Relaxed structures from a DFT study of these cases:
- a 2-atom Bi cluster on a free monolayer of MoS2, with one top S in 16 missing
- a single Bi adatom on a free monolayer of MoS2, with one top S in 16 missing
- a 3-atom Bi cluster on a free monolayer of MoS2, with one top S in 16 missing
- a 4-atom Bi cluster on a free monolayer of MoS2, with one top S in 16 missing
- a 5-atom Bi cluster on a free monolayer of MoS2, with one top S in 16 missing
- a 6-atom Bi cluster on a free monolayer of MoS2, with one top S in 16 missing

They can include metastable forms and reference structures, such as a clean host or a free molecule. Learned potentials proposed many of the starting structures, and made any amorphous part.

A slab (Bi3Mo16S31, net moment 1 μB), relaxed in PBEsol with the first atom held:
50
Lattice="12.6927 0 0 -6.3464 10.9922 0 0 0 21.7" pbc="T T F"
S 1.587 0.916 2.052
S 4.766 0.929 2.013
S 7.946 0.919 2.017
S 11.123 0.919 2.04
S 0.013 3.658 2.036
S 3.178 3.671 2.027
S 6.354 3.671 2.021
S 9.538 3.668 2.019
S -1.577 6.409 2.03
S 1.602 6.414 2.035
S 7.946 6.419 2.047
S 0.017 9.151 2.011
S 3.186 9.158 2.036
S 4.77 6.422 2.051
S -3.173 9.149 2.055
S 6.36 9.164 2.151
Mo 0.007 1.841 3.6
Mo 3.185 1.843 3.576
Mo 6.357 1.835 3.563
Mo 9.526 1.842 3.569
Mo -1.572 4.578 3.578
Mo 1.595 4.582 3.581
Mo 4.764 4.577 3.577
Mo 7.951 4.57 3.568
Mo -3.15 7.302 3.598
Mo 0.009 7.326 3.576
Mo 3.176 7.328 3.596
Mo 6.36 7.288 3.619
Mo -4.717 10.108 3.63
Mo -1.55 10.088 3.555
Mo 1.589 10.077 3.566
Mo 4.723 10.101 3.602
S 4.779 0.921 5.113
S 7.939 0.921 5.109
S 11.094 0.946 5.141
S 0.01 3.676 5.134
S 3.182 3.669 5.127
S 6.358 3.658 5.114
S 9.53 3.661 5.122
S -1.557 6.398 5.137
S 1.587 6.41 5.131
S 4.751 6.393 5.149
S 7.962 6.374 5.146
S -3.113 9.169 5.088
S 0.012 9.164 5.117
S 3.147 9.163 5.138
S 1.609 0.957 5.156
Bi 6.329 9.175 5.738
Bi -2.523 9.223 7.681
Bi 7.793 7.878 8.151

A slab (Bi3Mo16S31, net moment 1 μB), relaxed in rev-vdW-DF2 with the first atom held:
50
Lattice="12.6927 0 0 -6.3464 10.9922 0 0 0 21.7" pbc="T T F"
S 1.587 0.916 2.052
S 4.765 0.931 2.011
S 7.943 0.924 2.009
S 11.124 0.921 2.034
S 0.013 3.661 2.031
S 3.178 3.674 2.023
S 6.352 3.675 2.015
S 9.537 3.674 2.009
S -1.58 6.417 2.025
S 1.602 6.418 2.029
S 4.772 6.429 2.048
S 7.944 6.43 2.045
S 0.013 9.158 2.006
S 3.189 9.163 2.029
S -3.175 9.156 2.052
S 6.361 9.169 2.148
Mo 0.007 1.844 3.615
Mo 3.185 1.848 3.591
Mo 6.356 1.84 3.577
Mo 9.524 1.846 3.578
Mo -1.574 4.583 3.589
Mo 1.594 4.587 3.595
Mo 4.764 4.583 3.591
Mo 7.949 4.574 3.577
Mo -3.151 7.311 3.615
Mo 0.009 7.331 3.589
Mo 3.176 7.334 3.61
Mo 6.356 7.303 3.639
Mo -1.554 10.092 3.573
Mo 1.589 10.084 3.577
Mo 4.726 10.101 3.617
Mo -4.721 10.107 3.654
S 4.779 0.929 5.147
S 7.94 0.926 5.141
S 6.359 3.665 5.147
S -3.112 9.173 5.132
S 0.016 9.169 5.147
S 1.608 0.963 5.192
S 11.09 0.951 5.172
S 0.008 3.681 5.166
S 3.183 3.675 5.161
S 9.529 3.666 5.152
S -1.557 6.401 5.168
S 1.587 6.415 5.165
S 4.749 6.399 5.186
S 7.96 6.375 5.174
S 3.144 9.167 5.171
Bi 6.32 9.186 5.806
Bi -2.497 9.139 7.791
Bi 7.791 7.797 8.241

A slab (Bi4Mo16S31), relaxed in r2SCAN+rVV10 with the first atom held:
51
Lattice="12.6927 0 0 -6.3464 10.9922 0 0 0 21.7" pbc="T T F"
S 1.587 0.916 2.052
S 4.761 0.919 2.021
S 7.942 0.917 2.019
S 11.116 0.915 2.048
S 0.005 3.662 2.039
S 3.173 3.677 2.03
S 6.348 3.675 2.025
S 9.527 3.674 2.026
S -1.583 6.417 2.035
S 1.593 6.417 2.035
S -3.165 9.159 2.045
S 0.003 9.158 2.026
S 3.172 9.156 2.043
S 4.768 6.431 2.064
S 7.934 6.433 2.067
S 6.35 9.153 2.173
Mo 0.005 1.841 3.609
Mo 3.185 1.846 3.587
Mo 6.353 1.83 3.569
Mo 9.52 1.843 3.582
Mo -1.579 4.585 3.59
Mo 1.589 4.586 3.592
Mo 4.76 4.578 3.592
Mo 7.944 4.573 3.587
Mo -3.144 7.341 3.604
Mo 0.006 7.328 3.591
Mo 3.159 7.338 3.604
Mo -4.701 10.091 3.629
Mo -1.571 10.082 3.587
Mo 1.582 10.08 3.585
Mo 4.709 10.089 3.625
Mo 6.347 7.295 3.667
S 4.775 0.924 5.135
S 7.93 0.923 5.134
S 6.352 3.645 5.128
S 9.528 3.664 5.146
S 0.006 9.166 5.144
S 11.089 0.947 5.16
S 1.611 0.95 5.161
S 0.003 3.675 5.153
S 3.175 3.67 5.151
S -1.566 6.41 5.153
S 1.577 6.412 5.154
S 4.722 6.391 5.17
S 7.976 6.394 5.153
S -3.123 9.166 5.177
S 3.132 9.163 5.177
Bi 6.345 9.244 5.753
Bi 7.975 5.676 8.03
Bi 5.111 5.544 8.159
Bi 6.441 8.044 8.755

A slab (Bi4Mo16S31), relaxed in r2SCAN+rVV10 with the first atom held:
51
Lattice="12.6927 0 0 -6.3464 10.9922 0 0 0 21.7" pbc="T T F"
S 1.587 0.916 2.052
S 7.897 6.425 2.049
S -3.196 9.196 2.049
S 6.338 9.171 2.01
S 4.755 0.929 2.091
S 7.919 0.93 2.104
S 11.08 0.909 2.061
S -0.015 3.674 2.076
S 3.172 3.673 2.079
S 6.337 3.672 2.091
S 9.501 3.67 2.088
S -1.602 6.429 2.072
S 1.578 6.431 2.077
S 4.77 6.423 2.053
S -0.009 9.184 2.089
S 3.172 9.196 2.061
Mo -0.012 1.815 3.615
Mo 3.159 1.833 3.635
Mo 9.514 1.835 3.65
Mo -1.603 4.595 3.631
Mo 1.58 4.591 3.628
Mo 4.758 4.603 3.636
Mo 7.916 4.605 3.637
Mo -0.014 7.345 3.632
Mo -3.212 7.358 3.606
Mo 3.19 7.357 3.615
Mo 6.329 7.391 3.574
Mo -4.817 10.072 3.572
Mo -1.61 10.089 3.638
Mo 1.587 10.09 3.65
Mo 4.803 10.058 3.58
Mo 6.331 1.848 3.653
S 1.529 0.857 5.17
S 4.735 0.924 5.199
S 7.928 0.926 5.215
S 11.141 0.858 5.172
S -0.01 3.662 5.176
S 3.16 3.677 5.181
S 6.334 3.693 5.198
S 9.51 3.685 5.199
S -1.621 6.439 5.176
S 1.591 6.433 5.177
S 4.789 6.503 5.171
S 7.884 6.499 5.162
S -3.269 9.171 5.162
S -0.016 9.168 5.2
S 3.248 9.171 5.172
Bi 1.699 2.82 8.259
Bi 3.22 5.398 8.302
Bi 5.74 3.896 8.542
Bi 4.229 1.348 8.584

A slab (Bi4Mo16S31), relaxed in r2SCAN+rVV10 with the first atom held:
51
Lattice="12.6927 0 0 -6.3464 10.9922 0 0 0 21.7" pbc="T T F"
S 1.587 0.916 2.052
S 6.335 9.176 2.011
S 4.753 0.932 2.094
S 7.922 0.932 2.106
S 11.081 0.913 2.061
S -0.012 3.676 2.076
S 3.172 3.674 2.081
S 6.337 3.676 2.094
S 9.5 3.672 2.09
S -1.602 6.432 2.075
S 1.579 6.432 2.077
S 4.769 6.426 2.052
S 7.899 6.426 2.052
S -3.193 9.198 2.053
S -0.008 9.188 2.091
S 3.172 9.198 2.062
Mo -0.009 1.819 3.614
Mo 3.157 1.836 3.637
Mo -1.604 4.597 3.629
Mo 1.581 4.593 3.628
Mo 4.757 4.607 3.637
Mo 7.917 4.607 3.64
Mo -0.014 7.349 3.631
Mo -3.212 7.361 3.608
Mo 3.189 7.358 3.615
Mo 6.332 7.396 3.573
Mo -4.817 10.07 3.572
Mo -1.609 10.091 3.641
Mo 4.798 10.064 3.58
Mo 6.334 1.849 3.657
Mo 9.515 1.839 3.65
Mo 1.587 10.091 3.651
S 1.534 0.867 5.17
S 4.738 0.924 5.202
S 7.93 0.928 5.213
S 11.142 0.863 5.172
S -0.01 3.665 5.173
S 3.16 3.681 5.183
S 6.337 3.694 5.199
S 9.513 3.687 5.198
S -1.619 6.44 5.174
S 1.591 6.435 5.175
S 4.785 6.497 5.17
S 7.884 6.502 5.165
S -3.267 9.173 5.165
S -0.014 9.17 5.199
S 3.246 9.17 5.173
Bi 1.538 2.921 8.298
Bi 3.04 5.503 8.364
Bi 5.562 4.011 8.572
Bi 4.067 1.467 8.652

A slab (Bi4Mo16S31), relaxed in r2SCAN+rVV10 with the first atom held:
51
Lattice="12.6927 0 0 -6.3464 10.9922 0 0 0 21.7" pbc="T T F"
S 1.587 0.916 2.052
S 4.758 0.907 2.031
S 7.938 0.905 2.033
S 0.003 3.662 2.04
S 3.171 3.661 2.035
S 6.347 3.663 2.03
S 9.526 3.661 2.033
S -1.592 6.412 2.049
S 1.59 6.409 2.045
S 0.005 9.148 2.038
S 11.119 0.898 2.077
S 4.753 6.407 2.055
S 7.933 6.414 2.059
S 3.188 9.149 2.073
S -3.179 9.151 2.061
S 6.335 9.16 2.18
Mo 0.025 1.847 3.607
Mo 3.18 1.835 3.594
Mo 6.344 1.828 3.579
Mo 9.511 1.839 3.593
Mo -1.583 4.576 3.597
Mo 1.586 4.578 3.597
Mo 4.756 4.566 3.594
Mo 7.938 4.566 3.59
Mo -3.168 7.319 3.619
Mo 0.002 7.32 3.6
Mo 3.171 7.304 3.613
Mo 6.33 7.271 3.635
Mo -4.724 10.11 3.637
Mo -1.574 10.071 3.593
Mo 1.58 10.068 3.597
Mo 4.725 10.08 3.676
S 4.769 0.915 5.142
S 7.917 0.918 5.135
S 11.113 0.955 5.145
S 6.346 3.65 5.141
S 1.609 0.949 5.181
S 0.006 3.677 5.159
S 3.175 3.659 5.151
S 9.519 3.664 5.152
S -1.578 6.402 5.16
S 1.577 6.397 5.16
S 4.737 6.37 5.182
S 7.946 6.374 5.168
S 3.129 9.132 5.184
S -3.139 9.159 5.17
S -0.001 9.152 5.156
Bi 6.409 9.11 5.768
Bi 10.73 1.534 7.897
Bi 2.64 10.255 8.25
Bi 5.444 9.935 8.77

A slab (Bi4Mo16S31), relaxed in r2SCAN+rVV10 with the first atom held:
51
Lattice="12.6927 0 0 -6.3464 10.9922 0 0 0 21.7" pbc="T T F"
S 1.587 0.916 2.052
S 4.76 0.918 2.022
S 7.943 0.917 2.02
S 0.007 3.662 2.041
S 3.176 3.675 2.029
S 6.351 3.676 2.023
S 9.529 3.674 2.026
S -1.58 6.418 2.035
S 1.594 6.418 2.037
S -3.163 9.159 2.046
S 0.006 9.159 2.027
S 3.175 9.157 2.046
S 11.118 0.915 2.05
S 4.769 6.432 2.067
S 7.935 6.433 2.069
S 6.352 9.152 2.174
Mo 0.005 1.841 3.609
Mo 3.185 1.846 3.584
Mo 6.352 1.832 3.568
Mo 9.519 1.845 3.582
Mo -1.579 4.586 3.59
Mo 1.59 4.586 3.592
Mo 4.76 4.577 3.587
Mo 7.944 4.573 3.585
Mo -3.142 7.342 3.604
Mo 0.007 7.33 3.591
Mo 3.159 7.34 3.604
Mo -4.701 10.091 3.628
Mo -1.57 10.081 3.586
Mo 1.582 10.081 3.585
Mo 4.712 10.091 3.627
Mo 6.347 7.297 3.669
S 4.775 0.925 5.132
S 7.93 0.924 5.131
S 6.351 3.645 5.125
S 3.176 3.667 5.147
S 9.529 3.665 5.145
S 7.977 6.395 5.148
S 0.006 9.166 5.143
S 1.613 0.948 5.161
S 11.09 0.948 5.159
S 0.006 3.676 5.151
S -1.564 6.411 5.153
S 1.579 6.411 5.153
S 4.726 6.391 5.165
S -3.122 9.164 5.174
S 3.134 9.164 5.174
Bi 6.349 9.248 5.762
Bi 8.008 5.661 7.988
Bi 5.139 5.508 8.124
Bi 6.452 7.999 8.762

A slab (Bi4Mo16S31), relaxed in PBEsol with the first atom held:
51
Lattice="12.6927 0 0 -6.3464 10.9922 0 0 0 21.7" pbc="T T F"
S 1.587 0.916 2.052
S 4.761 6.416 2.05
S 6.336 9.168 2.035
S 4.745 0.928 2.095
S 7.912 0.929 2.101
S 11.074 0.907 2.058
S -0.027 3.673 2.07
S 3.162 3.672 2.08
S 6.329 3.673 2.094
S 9.489 3.672 2.085
S -1.616 6.431 2.073
S 1.567 6.433 2.071
S 7.885 6.423 2.055
S -3.204 9.198 2.055
S -0.02 9.185 2.086
S 3.165 9.195 2.058
Mo -0.015 1.816 3.602
Mo 3.149 1.837 3.628
Mo 6.322 1.847 3.644
Mo 9.509 1.838 3.636
Mo -1.616 4.594 3.619
Mo 1.565 4.593 3.613
Mo 4.744 4.603 3.625
Mo 7.911 4.606 3.632
Mo -0.025 7.349 3.62
Mo -3.224 7.36 3.6
Mo 3.181 7.352 3.601
Mo 6.315 7.374 3.576
Mo -4.813 10.082 3.576
Mo -1.618 10.085 3.633
Mo 1.578 10.085 3.637
Mo 4.787 10.062 3.576
S 1.534 0.887 5.16
S 4.731 0.923 5.186
S 7.925 0.923 5.187
S 11.133 0.865 5.153
S -0.02 3.662 5.155
S 3.129 3.69 5.183
S 6.325 3.689 5.183
S 9.504 3.682 5.18
S -1.631 6.439 5.154
S 1.582 6.433 5.157
S 4.758 6.475 5.159
S 7.878 6.49 5.152
S -3.266 9.171 5.153
S -0.021 9.167 5.18
S 3.232 9.164 5.154
Bi 1.819 2.711 7.89
Bi 3.364 5.374 7.91
Bi 5.812 3.919 8.242
Bi 4.295 1.336 8.308

A slab (Bi4Mo16S31), relaxed in rev-vdW-DF2 with the first atom held:
51
Lattice="12.6927 0 0 -6.3464 10.9922 0 0 0 21.7" pbc="T T F"
S 1.587 0.916 2.052
S 4.76 6.416 2.05
S 6.333 9.171 2.016
S 4.745 0.926 2.096
S 7.916 0.927 2.106
S 11.076 0.907 2.063
S -0.024 3.673 2.075
S 3.167 3.67 2.085
S 6.333 3.675 2.096
S 9.492 3.67 2.092
S -1.611 6.429 2.079
S 1.569 6.433 2.075
S 7.894 6.42 2.056
S -3.197 9.193 2.057
S -0.016 9.184 2.093
S 3.168 9.195 2.063
Mo -0.014 1.816 3.624
Mo -1.612 4.593 3.645
Mo 1.569 4.592 3.636
Mo 4.749 4.604 3.649
Mo -0.022 7.347 3.646
Mo -3.22 7.358 3.624
Mo 3.182 7.352 3.625
Mo 6.319 7.383 3.585
Mo -4.819 10.074 3.587
Mo 4.797 10.057 3.597
Mo 3.15 1.833 3.652
Mo 6.325 1.846 3.664
Mo 9.511 1.836 3.663
Mo 7.913 4.605 3.657
Mo -1.616 10.085 3.657
Mo 1.581 10.085 3.664
S 1.529 0.87 5.196
S 4.734 0.923 5.226
S 7.924 0.924 5.234
S 11.139 0.86 5.197
S -0.016 3.661 5.198
S 3.139 3.686 5.217
S 6.328 3.686 5.223
S 9.507 3.681 5.226
S -1.627 6.438 5.201
S 1.584 6.43 5.199
S 4.772 6.489 5.194
S 7.874 6.497 5.192
S -3.273 9.171 5.193
S -0.019 9.166 5.227
S 3.241 9.164 5.198
Bi 1.835 2.686 8.075
Bi 3.394 5.367 8.085
Bi 4.336 1.275 8.424
Bi 5.874 3.897 8.36

A slab (Bi4Mo16S31), relaxed in PBEsol with the first atom held:
51
Lattice="12.6927 0 0 -6.3464 10.9922 0 0 0 21.7" pbc="T T F"
S 1.587 0.916 2.052
S 4.755 0.908 2.034
S 7.939 0.905 2.041
S -0.001 3.666 2.041
S 3.168 3.664 2.037
S 6.344 3.665 2.035
S 9.524 3.66 2.041
S 1.586 6.412 2.048
S 0.004 9.149 2.044
S 11.114 0.891 2.088
S -1.595 6.413 2.054
S 4.752 6.407 2.059
S 7.926 6.416 2.065
S -3.184 9.155 2.066
S 3.191 9.155 2.085
S 6.327 9.162 2.186
Mo 3.179 1.837 3.587
Mo 6.342 1.829 3.574
Mo 9.509 1.84 3.595
Mo 0.026 1.851 3.599
Mo -1.586 4.577 3.595
Mo 1.583 4.58 3.591
Mo 4.753 4.566 3.591
Mo 7.936 4.566 3.589
Mo -3.172 7.321 3.615
Mo -0.001 7.321 3.598
Mo 3.168 7.304 3.609
Mo 6.325 7.272 3.632
Mo -4.729 10.114 3.631
Mo -1.577 10.072 3.589
Mo 1.577 10.068 3.599
Mo 4.721 10.079 3.685
S 4.766 0.918 5.129
S 7.912 0.919 5.13
S 11.12 0.963 5.13
S 0.004 3.678 5.146
S 3.17 3.66 5.137
S 6.343 3.65 5.13
S 9.519 3.666 5.145
S -1.582 6.404 5.148
S 1.575 6.397 5.147
S -0.006 9.153 5.146
S 1.607 0.953 5.166
S 4.732 6.37 5.171
S 7.943 6.377 5.157
S 3.121 9.127 5.18
S -3.144 9.16 5.157
Bi 6.418 9.106 5.77
Bi 10.707 1.554 7.835
Bi 2.627 10.256 8.094
Bi 5.417 9.956 8.705

A slab (Bi4Mo16S31), relaxed in rev-vdW-DF2 with the first atom held:
51
Lattice="12.6927 0 0 -6.3464 10.9922 0 0 0 21.7" pbc="T T F"
S 1.587 0.916 2.052
S 4.754 0.907 2.029
S 7.94 0.905 2.03
S 0.001 3.665 2.038
S 3.171 3.664 2.035
S 6.346 3.671 2.029
S 9.524 3.665 2.033
S -1.593 6.414 2.047
S 1.59 6.413 2.044
S 0.003 9.153 2.037
S 11.119 0.898 2.075
S 4.754 6.409 2.056
S 7.928 6.415 2.061
S -3.181 9.158 2.063
S 3.19 9.154 2.074
S 6.336 9.162 2.179
Mo 0.024 1.85 3.617
Mo 3.18 1.837 3.605
Mo 6.343 1.832 3.583
Mo 9.512 1.841 3.601
Mo -1.584 4.579 3.608
Mo 1.585 4.581 3.607
Mo 4.755 4.568 3.607
Mo 7.936 4.567 3.605
Mo -3.17 7.323 3.629
Mo 0.001 7.323 3.61
Mo 3.171 7.308 3.624
Mo 6.327 7.278 3.649
Mo -1.575 10.074 3.606
Mo 1.579 10.07 3.608
Mo -4.729 10.113 3.651
Mo 4.728 10.081 3.689
S 4.771 0.922 5.164
S 7.915 0.923 5.154
S 1.607 0.955 5.205
S 11.114 0.959 5.166
S 6.344 3.648 5.164
S 0.005 3.679 5.18
S 3.172 3.662 5.173
S 9.521 3.663 5.174
S -1.58 6.405 5.182
S 1.576 6.401 5.181
S 4.733 6.373 5.206
S 7.947 6.378 5.191
S 3.129 9.136 5.206
S -3.139 9.16 5.193
S 0 9.153 5.178
Bi 6.415 9.109 5.816
Bi 10.68 1.588 7.942
Bi 2.569 10.281 8.23
Bi 5.394 9.959 8.815

A slab (Bi5Mo16S31, net moment 1 μB), relaxed in r2SCAN+rVV10 with the first atom held:
52
Lattice="12.6927 0 0 -6.3464 10.9922 0 0 0 21.7" pbc="T T F"
S 1.587 0.916 2.052
S -3.162 9.162 2.027
S 3.142 9.164 2.029
S 6.338 9.171 2.022
S 4.757 0.921 2.089
S 7.917 0.918 2.088
S 11.086 0.911 2.052
S -0.009 3.65 2.077
S 3.172 3.66 2.084
S 6.336 3.663 2.095
S 9.497 3.659 2.084
S -1.594 6.399 2.066
S 1.574 6.399 2.068
S 4.774 6.412 2.057
S 7.896 6.413 2.056
S -0.01 9.16 2.074
Mo -0.01 1.803 3.618
Mo 3.166 1.824 3.637
Mo 9.509 1.822 3.634
Mo -1.598 4.57 3.63
Mo 1.577 4.571 3.631
Mo 4.756 4.587 3.641
Mo 7.917 4.589 3.64
Mo -3.191 7.334 3.602
Mo -0.01 7.323 3.625
Mo 3.171 7.335 3.603
Mo 6.335 7.394 3.589
Mo -4.751 10.027 3.552
Mo 4.735 10.025 3.553
Mo -1.598 10.069 3.628
Mo 1.58 10.068 3.629
Mo 6.339 1.831 3.652
S 1.552 0.839 5.153
S 11.118 0.84 5.154
S 4.745 0.905 5.195
S 7.93 0.904 5.195
S -0.011 3.64 5.179
S 3.162 3.665 5.194
S 6.337 3.675 5.204
S 9.51 3.663 5.192
S -1.609 6.412 5.172
S 1.587 6.414 5.171
S 4.77 6.478 5.158
S 7.901 6.478 5.161
S -3.222 9.139 5.167
S -0.011 9.15 5.185
S 3.204 9.14 5.169
Bi 6.33 9.442 6.944
Bi 6.277 6.635 8.246
Bi -4.197 8.474 8.992
Bi 4.279 8.63 9.168
Bi 6.497 10.399 10.006

A slab (Bi5Mo16S31, net moment 1 μB), relaxed in r2SCAN+rVV10 with the first atom held:
52
Lattice="12.6927 0 0 -6.3464 10.9922 0 0 0 21.7" pbc="T T F"
S 1.587 0.916 2.052
S 11.087 0.958 2.016
S 4.755 6.429 2.039
S 7.935 6.418 2.013
S -3.202 9.206 2.049
S 3.16 9.191 2.04
S 6.331 9.18 2.013
S 4.748 0.939 2.082
S 7.917 0.941 2.071
S 0.002 3.695 2.058
S 3.169 3.68 2.072
S 6.335 3.679 2.07
S 9.513 3.688 2.056
S -1.584 6.441 2.057
S 1.59 6.442 2.069
S -0.013 9.195 2.073
Mo 6.39 7.36 3.536
Mo 4.781 10.135 3.541
Mo -0.01 1.844 3.596
Mo 3.16 1.846 3.63
Mo 6.338 1.855 3.634
Mo 9.516 1.858 3.611
Mo -1.592 4.605 3.612
Mo 1.586 4.607 3.622
Mo 4.759 4.604 3.619
Mo 7.929 4.607 3.609
Mo -3.192 7.357 3.594
Mo -0.002 7.357 3.621
Mo 3.189 7.367 3.609
Mo -4.825 10.065 3.586
Mo -1.609 10.1 3.628
Mo 1.585 10.105 3.621
S 4.808 6.491 5.137
S 3.237 9.204 5.145
S 1.532 0.891 5.159
S 4.744 0.935 5.191
S 7.935 0.942 5.179
S 11.125 0.918 5.15
S -0.007 3.679 5.162
S 3.167 3.689 5.182
S 6.345 3.697 5.178
S 9.515 3.692 5.169
S -1.602 6.443 5.161
S 1.597 6.448 5.169
S 7.922 6.474 5.154
S -3.247 9.167 5.159
S -0.009 9.184 5.181
Bi 6.243 9.021 6.82
Bi -4.506 10.49 8.76
Bi 11.654 0.202 8.861
Bi 7.498 7.676 9.419
Bi 4.65 8.383 9.508

A slab (Bi5Mo16S31, net moment 1 μB), relaxed in r2SCAN+rVV10 with the first atom held:
52
Lattice="12.6927 0 0 -6.3464 10.9922 0 0 0 21.7" pbc="T T F"
S 1.587 0.916 2.052
S 4.765 0.929 2.043
S 7.935 0.933 2.041
S 0.015 3.677 2.047
S 3.182 3.683 2.047
S 6.351 3.683 2.046
S 9.53 3.681 2.037
S -1.572 6.426 2.041
S 7.949 6.421 2.033
S -3.163 9.173 2.044
S 0.006 9.174 2.042
S 11.116 0.935 2.052
S 1.605 6.43 2.055
S 4.772 6.436 2.054
S 3.18 9.174 2.058
S 6.345 9.181 2.114
Mo 3.183 1.846 3.597
Mo 6.353 1.848 3.599
Mo 0 1.851 3.608
Mo 9.521 1.855 3.594
Mo -1.575 4.595 3.597
Mo 1.595 4.596 3.606
Mo 4.77 4.598 3.607
Mo 7.947 4.592 3.597
Mo -3.158 7.338 3.599
Mo 0.011 7.342 3.601
Mo 6.389 7.327 3.596
Mo 3.18 7.354 3.618
Mo -4.731 10.066 3.615
Mo -1.576 10.088 3.6
Mo 1.585 10.093 3.598
Mo 4.74 10.113 3.63
S 1.589 0.924 5.142
S 4.767 0.933 5.154
S 7.937 0.936 5.152
S 11.1 0.96 5.173
S 0.006 3.684 5.161
S 3.18 3.678 5.157
S 6.358 3.679 5.154
S 9.531 3.681 5.154
S -1.573 6.423 5.155
S 1.591 6.427 5.164
S 4.782 6.446 5.16
S 7.964 6.422 5.163
S -3.151 9.154 5.168
S 0.006 9.173 5.157
S 3.156 9.182 5.175
Bi 6.313 9.17 5.833
Bi 0.098 1.355 8.478
Bi 2.949 2.179 8.45
Bi -4.05 10.286 8.596
Bi 1.71 1.018 10.96

A slab (Bi5Mo16S31, net moment 1 μB), relaxed in r2SCAN+rVV10 with the first atom held:
52
Lattice="12.6927 0 0 -6.3464 10.9922 0 0 0 21.7" pbc="T T F"
S 1.587 0.916 2.052
S 4.759 0.908 2.034
S 7.936 0.903 2.026
S 11.117 0.915 2.031
S -0.001 3.658 2.042
S 3.165 3.658 2.038
S 6.344 3.652 2.033
S 9.525 3.658 2.028
S -1.597 6.406 2.044
S 1.582 6.399 2.042
S -0.002 9.143 2.027
S 3.17 9.135 2.031
S 4.752 6.395 2.05
S 7.925 6.406 2.053
S -3.181 9.154 2.053
S 6.358 9.142 2.156
Mo 0.009 1.834 3.607
Mo 3.178 1.831 3.599
Mo 6.351 1.819 3.586
Mo 9.521 1.827 3.581
Mo -1.588 4.572 3.597
Mo 1.582 4.572 3.601
Mo 4.754 4.56 3.598
Mo 7.939 4.556 3.587
Mo -3.173 7.318 3.606
Mo -0.003 7.317 3.596
Mo 3.167 7.303 3.606
Mo 6.325 7.263 3.638
Mo -4.723 10.111 3.638
Mo -1.572 10.067 3.588
Mo 1.583 10.061 3.581
Mo 4.724 10.085 3.587
S 4.771 0.908 5.145
S 7.936 0.903 5.136
S 11.099 0.917 5.141
S 6.35 3.642 5.144
S 9.52 3.646 5.146
S 3.16 9.148 5.141
S 0.007 9.151 5.146
S 1.599 0.954 5.183
S -0.005 3.664 5.159
S 3.17 3.656 5.157
S -1.589 6.403 5.157
S 1.574 6.401 5.158
S 4.723 6.367 5.182
S 7.94 6.366 5.156
S -3.139 9.161 5.157
Bi 6.403 9.117 5.799
Bi -4.458 8.042 8.075
Bi 4.702 10.112 8.12
Bi 5.717 7.772 9.68
Bi -5.459 10.363 9.688

A slab (Bi5Mo16S31, net moment 1 μB), relaxed in r2SCAN+rVV10 with the first atom held:
52
Lattice="12.6927 0 0 -6.3464 10.9922 0 0 0 21.7" pbc="T T F"
S 1.587 0.916 2.052
S 11.085 0.969 2.018
S 4.754 6.428 2.038
S 7.94 6.418 2.022
S 3.16 9.195 2.036
S 6.331 9.18 1.986
S 4.751 0.936 2.096
S 7.92 0.947 2.087
S -0.005 3.698 2.06
S 3.173 3.678 2.087
S 6.342 3.686 2.089
S 9.512 3.691 2.075
S -1.589 6.443 2.067
S 1.583 6.447 2.075
S -3.196 9.205 2.056
S -0.017 9.199 2.083
Mo 6.386 7.373 3.526
Mo 4.798 10.14 3.523
Mo -0.009 1.845 3.6
Mo 3.155 1.831 3.637
Mo 6.339 1.856 3.648
Mo 9.521 1.859 3.627
Mo -1.594 4.609 3.626
Mo 1.573 4.606 3.621
Mo 4.766 4.617 3.632
Mo 7.934 4.618 3.628
Mo -3.196 7.362 3.605
Mo -0.012 7.364 3.628
Mo 3.193 7.374 3.608
Mo -4.84 10.06 3.578
Mo -1.614 10.099 3.642
Mo 1.589 10.106 3.627
S 4.823 6.523 5.134
S 3.273 9.217 5.137
S 1.516 0.866 5.164
S 4.742 0.93 5.201
S 7.942 0.938 5.193
S 11.146 0.894 5.159
S -0.011 3.675 5.167
S 3.159 3.686 5.159
S 6.357 3.705 5.193
S 9.52 3.694 5.187
S -1.608 6.448 5.173
S 1.595 6.457 5.155
S 7.902 6.504 5.165
S -3.276 9.173 5.167
S -0.006 9.187 5.19
Bi 3.565 3.092 7.906
Bi 1.36 7.389 7.928
Bi 5.554 5.069 8.432
Bi 4.123 7.811 8.468
Bi 2.593 5.31 9.706

A slab (Bi5Mo16S31, net moment 1 μB), relaxed in r2SCAN+rVV10 with the first atom held:
52
Lattice="12.6927 0 0 -6.3464 10.9922 0 0 0 21.7" pbc="T T F"
S 1.587 0.916 2.052
S 4.759 0.903 2.065
S 7.936 0.905 2.065
S 11.107 0.911 2.065
S 6.348 3.65 2.064
S -0.003 3.66 2.061
S 3.173 3.658 2.058
S 9.521 3.656 2.062
S -1.594 6.409 2.071
S 1.587 6.408 2.065
S 4.76 6.404 2.075
S 7.934 6.401 2.077
S -3.182 9.149 2.068
S 3.188 9.15 2.073
S 6.343 9.142 2.134
S -0.002 9.153 2.065
Mo -0.002 1.83 3.621
Mo 3.172 1.829 3.615
Mo 6.346 1.819 3.619
Mo 9.521 1.827 3.619
Mo -1.586 4.573 3.62
Mo 1.585 4.573 3.615
Mo 4.758 4.561 3.617
Mo 7.937 4.561 3.62
Mo -3.181 7.311 3.635
Mo -0.001 7.319 3.621
Mo 3.175 7.308 3.627
Mo -4.762 10.099 3.61
Mo -1.591 10.067 3.621
Mo 1.588 10.068 3.617
Mo 4.768 10.099 3.637
Mo 6.35 7.287 3.651
S 1.58 0.926 5.178
S 4.756 0.908 5.172
S 7.933 0.905 5.175
S 11.113 0.932 5.19
S 6.345 3.647 5.174
S 0.001 3.663 5.174
S 3.169 3.655 5.173
S 9.523 3.654 5.178
S -1.583 6.402 5.181
S 1.581 6.399 5.175
S 4.747 6.38 5.192
S 7.943 6.38 5.197
S 3.18 9.147 5.163
S -3.193 9.153 5.177
S -0.001 9.152 5.173
Bi 6.365 9.136 5.855
Bi 1.44 8.418 8.41
Bi 3.458 10.602 8.463
Bi 4.305 7.708 8.594
Bi 2.991 9.028 10.943
